Simulation summary

formula  case  theory  remark  result
bare Ru(0001)  reaction NiCp2 → C10H9Ni* + H* (by C-H scission; NiCp2 = bis(cyclopentadienyl)nickel) at a full inhibitor layer of (dimethylamino)trimethylsilane (bound by SiMe3(NMe2) → SiC5H14N* + ½ H2; 1.9 per nm²), less one molecule per cell,, 1.57 nm² cell  optB88-vdW//r2SCAN+rVV10  not checked against measurements; a higher saddle may lie on the way  transition-state energy (relative to the separated reactants) -2.18 eV; activation barrier (from the adsorbed state) 1.09 eV; shift of the transition-state energy by the inhibitor (inhibited less uninhibited surface, each at its best site) 1.05 eV
a-HfO2 (6.7 OH/nm²)  reaction [C3H7O]* + Hf(NMe2)4 → NMe2* + [C3H7O]Hf(NMe2)3 (Hf(NMe2)4 = tetrakis(dimethylamido)hafnium) at a full inhibitor layer of isopropanol (bound by iPrOH + OH* → C3H7O* + H2O; 5.0 per nm²), 1.19 nm² supercell  r2SCAN+rVV10  not checked against measurements; from a constrained structure, not a true saddle; one patch of a glass that a learned potential made; the top may be a constrained point on the way into the layer  transition-state energy (relative to the separated reactants) 1.70 eV
methylated amorphous SiO2 (a model of SiOCH), with 2.8 Si-CH3 and 1.4 OH per nm², carrying the product of O-H* + MoCp2H2 → O-MoH2(C5H5)* + CpH  reaction MoH2(C5H5)* + H2 → MoH3* + CpH, 1.45 nm² cell, gas at 10 Pa  transition-state theory on optB88-vdW//r2SCAN+rVV10  not checked against measurements; a higher saddle may lie on the way; an unconfirmed saddle; one patch of a glass that a learned potential made; the slab may have a lower form  log10 of the net rate per site in s⁻¹, ignoring competing reactions (150 °C) -30.2; log10 of the net rate per site in s⁻¹, ignoring competing reactions (250 °C) -22.8; log10 of the net rate per site in s⁻¹, ignoring competing reactions (350 °C) -17.9; log10 of the net rate per site in s⁻¹, ignoring competing reactions (450 °C) -14.3
a-Si3N4 surface bearing 4.3 NH2 groups and 4.3 NH groups per nm²  reaction N-H* + Hf(NMe2)4 → N-Hf(NMe2)3* + HNMe2 (Hf(NMe2)4 = tetrakis(dimethylamido)hafnium) at a full inhibitor layer of octylphosphonic acid (bound by OctPO3H2 + NH2* → PC8H18O3* + NH3; 4.3 per nm²), cell footprint 1.16 nm², gas pressure set to 10 Pa  transition-state theory on r2SCAN+rVV10  not checked against measurements; from a constrained structure, not a true saddle; its edge-sharing tetrahedra may be unusually reactive; one patch of a glass that a learned potential made; other bonds change too; the slab has a lower form; with estimated vibrations  log10 of the prefactor of the reaction from the adsorbed state in s⁻¹ (250 °C) 8.6; log10 of the rate constant of the reaction from the adsorbed state in s⁻¹ (250 °C) -109.5
clean (100) surface of TiN  reaction Ru(cymene)(chd) → Ru(cymene)* + chd* (Ru(cymene)(chd) = (1,3-cyclohexadiene)(p-cymene)ruthenium) at a full inhibitor layer of acetylacetone (enol) (bound by Hacac → C5H7O2* + ½ H2; 3.4 per nm²), 1.78 nm² supercell  rev-vdW-DF2//r2SCAN+rVV10  not checked against measurements; a surface atom is drawn up, over an unknown barrier; from a constrained structure, not a true saddle; its electronic state is in doubt  transition-state energy (relative to the separated reactants) 6.57 eV; activation barrier (from the adsorbed state) 7.21 eV
bare W(110) slab  MoO2Cl2 adsorbed on a full inhibitor layer of aniline (bound by aniline → C6H6N* + ½ H2; 2.7 per nm²), less one molecule per cell,, cell footprint 1.48 nm², gas pressure set to 10 Pa  transition-state theory on rev-vdW-DF2//r2SCAN+rVV10  not checked against measurements; with estimated vibrations  log10 of the equilibrium fractional coverage by the intact molecule, ignoring reactions (400 °C) 0.0
bare Cu(111) slab  reaction C8H18O3P* + H2O → OctPO3H2 + OH* at a full inhibitor layer of octylphosphonic acid (bound by OctPO3H2 → PC8H18O3* + ½ H2; 5.4 per nm²), cell footprint 1.48 nm², gas pressure set to 10 Pa  transition-state theory on r2SCAN+rVV10  this method missed its lab check on layers' densities and losses; a higher saddle may lie on the way; an unconfirmed saddle; includes a rearrangement of the surface; other bonds change too; with estimated vibrations  Arrhenius activation energy of the reaction from the adsorbed state (250 °C) 0.55 eV; log10 of the prefactor of the reaction from the adsorbed state in s⁻¹ (250 °C) 12.5; log10 of the rate constant of the reaction from the adsorbed state in s⁻¹ (250 °C) 7.2
amorphous WO3 with 4.1 OH per nm² (a model of tungsten's native oxide), carrying the product of O-H* + Ru(dmpd)2 → O-Ru(dmpd)* + Hdmpd  reaction Ru(dmpd)* + H2 → RuH(dmpd)* + H* (with that H on an atom that held the fragment), cell footprint 1.46 nm², gas pressure set to 10 Pa  transition-state theory on rev-vdW-DF2//r2SCAN+rVV10  not checked against measurements; an unconfirmed saddle; one patch of a glass that a learned potential made; the path was followed in a higher electronic state; the precursor's own reaction is doubtful; the product can fall back, so it assumes a further step that takes 1 s; with estimated vibrations  log10 of the net rate per site in s⁻¹, ignoring competing reactions (150 °C) -18.8; log10 of the net rate per site in s⁻¹, ignoring competing reactions (250 °C) -17.3; log10 of the net rate per site in s⁻¹, ignoring competing reactions (350 °C) -16.2; log10 of the net rate per site in s⁻¹, ignoring competing reactions (450 °C) -15.4
Si(100)-(2×1), with one H on each dimer atom, carrying the product of Si-H* + Ru(cymene)(chd) → Si-Ru(cymene)(chd·H)*  reaction Ru(cymene)(chd·H)* + H2 → RuH(cymene)* + chd·H2, cell footprint 1.18 nm², gas pressure set to 10 Pa  transition-state theory on rev-vdW-DF2//r2SCAN+rVV10  not checked against measurements; a lower path may exist; the precursor's own reaction is doubtful; the saddle may be that of another motion  log10 of the net rate per site in s⁻¹, ignoring competing reactions (150 °C) -6.9; log10 of the net rate per site in s⁻¹, ignoring competing reactions (250 °C) -4.6; log10 of the net rate per site in s⁻¹, ignoring competing reactions (350 °C) -3.0; log10 of the net rate per site in s⁻¹, ignoring competing reactions (450 °C) -1.9
a-Al2O3 (7.2 OH/nm²)  reaction O-[C10H23Si]* + MoO2Cl2 → O-MoOCl2(O[C10H23Si])* at a full inhibitor layer of (dimethylamino)dimethyl(octyl)silane (bound by SiMe2(nOct)(NMe2) + H* → SiC10H23* + C2H7N; 2.7 per nm²), less one molecule per cell,, 1.11 nm² supercell  rev-vdW-DF2//r2SCAN+rVV10  not checked against measurements; one patch of a glass that a learned potential made; the slab has a lower form  transition-state energy (relative to the separated reactants) 0.52 eV; activation barrier (from the adsorbed state) 0.97 eV; reaction energy (from the separated reactants to the adsorbed products) -0.74 eV
La2O3(0001) (hexagonal, hydroxylated, 10.0 OH/nm²)  MoCl5 adsorbed on a full inhibitor layer of aniline (bound by aniline + OH* → C6H6N* + H2O; 3.3 per nm²), 1.20 nm² supercell  rev-vdW-DF2//r2SCAN+rVV10  not checked against measurements; the adsorbed precursor is ionized, so this holds only at about one per cell; the slab has a lower form; the surface has many forms, and lower ones may exist  molecular adsorption energy (negative if bound) -0.82 eV
bare Co(0001)  reaction [C4H7O]* + Ru(tmm)(CO)3 → [C4H7O]Ru(tmm)(CO)2* + CO (Ru(tmm)(CO)3 = tricarbonyl(trimethylenemethane)ruthenium) at a full inhibitor layer of butanal (bound by butanal → C4H7O* + ½ H2; 6.1 per nm²), 1.47 nm² cell, gas at 10 Pa  transition-state theory on optB88-vdW//r2SCAN+rVV10  not checked against measurements; from a constrained structure, not a true saddle; with estimated vibrations  log10 of the rate constant of the reaction from the adsorbed state in s⁻¹ (250 °C) -46.8
clean p(2×2)-reconstructed Si0.5Ge0.5(100) surface with asymmetric dimers  Si3H8 adsorbed, cell footprint 1.22 nm², gas pressure set to 10 Pa  transition-state theory on rev-vdW-DF2//r2SCAN+rVV10  not checked against measurements; one random arrangement of the alloy  log10 of the equilibrium fractional coverage by the intact molecule, ignoring reactions (250 °C) -6.6
bare TaN(100), cubic phase, distorted  MoOF4 adsorbed, 1.54 nm² supercell  transition-state theory on optB88-vdW//r2SCAN+rVV10  not checked against measurements; a structure isn't fully relaxed; its electronic state is in doubt; the ideal slab's distortion is peculiar to this cell  Arrhenius activation energy of molecular desorption (250 °C) 5.71 eV; log10 of the rate constant of molecular desorption in s⁻¹ (150 °C) -49.0; log10 of the rate constant of molecular desorption in s⁻¹ (250 °C) -36.0; log10 of the rate constant of molecular desorption in s⁻¹ (350 °C) -27.2; log10 of the rate constant of molecular desorption in s⁻¹ (450 °C) -20.9
bare Pt(111)  H2O adsorbed on a full inhibitor layer of acetic acid (bound by AcOH → C2H3O2* + ½ H2; 7.2 per nm²), 1.67 nm² cell  transition-state theory on optB88-vdW//r2SCAN+rVV10  r2SCAN+rVV10 missed its lab check on layers' densities and losses; includes a rearrangement of the surface  Arrhenius activation energy of molecular desorption (250 °C) 0.46 eV; log10 of the rate constant of molecular desorption in s⁻¹ (150 °C) 10.5; log10 of the rate constant of molecular desorption in s⁻¹ (250 °C) 11.6; log10 of the rate constant of molecular desorption in s⁻¹ (350 °C) 12.3; log10 of the rate constant of molecular desorption in s⁻¹ (450 °C) 12.8